{"formula": "tetragonal germanium disulfide", "sg": "I-42d", "case": "-0.5% equibiaxial strain in (110)", "xc": "GGA-PBEsol", "electron band mass [m_e]": 0.81}
{"formula": "monoclinic lutetium yttrium tantalum oxide LuYTa2O8", "sg": "C2", "xc": "RPBE", "remark": "doubtful: it includes the strain energy of another functional's geometry", "E_f [eV/atom]": -3.24}
{"formula": "trigonal GeBiSb3Se7", "sg": "P3m1", "xc": "DFT-LDA", "E_f [eV/atom]": -0.28}
{"formula": "tetragonal indium aluminum nitride In2AlN3", "sg": "I-4m2", "xc": "HSE", "computed bandgap [eV]": 1.43}